Computed values

an adlayer of CH3 on Rh(100), 1.16 nm² cell; optB88-vdW//rev-vdW-DF2 (remark: the surface itself rearranges; at best metastable in rev-vdW-DF2; a forced packing, past saturation); mean adsorption energy per adsorbate (negative if bound) (13.8 per nm²) -1.02 eV